Simulation summary

[r2SCAN] Ge (#227), cleavage through a sheet of Sn on Ge sites in the (111) plane, 1.79 Sn atoms/nm² (1 per 4 primitive surface cells), charge-neutral supercell, cleaved between atomic layers 2.46 Å apart (remark: not checked against measurements): rigid ΔW_sep per Sn atom (doped minus pure crystal) = -0.19 eV, ideal cleavage strength (rigid separation) = 16.3 GPa, relative change in peak traction with respect to the pure crystal = -2.8 %
[r2SCAN] AlN (P63mc), cleavage through a sheet of Sn on Al sites in the (10-10) plane, wurtzite structure, 1.62 Sn per nm² or 1 per 4 primitive cells of the plane, neutral cell, cut between atomic planes 1.79 Å apart, with Al and N outermost on both sides (remark: not checked against measurements): rigid ΔW_sep per Sn atom (doped minus pure crystal) = -3.01 eV, ideal cleavage strength (rigid separation) = 39.1 GPa, relative change in peak traction with respect to the pure crystal = -12.2 %